* hafnium diboride (HfB₂) [P6/mmm, #191], Re diffusion by exchange with a vacancy, substitutional on the Hf site, paired with V_Hf: optB86b-vdW on r2SCAN geometries (remark: not checked against measurements; activation energies built on it missed their lab check) E_m in the (001) plane 6.00 eV, E_m (3D), upper bound 9.01 eV, maximum saddle-point energy of the dopant-moving jumps, with the lowest dopant–vacancy pair as zero 6.00 eV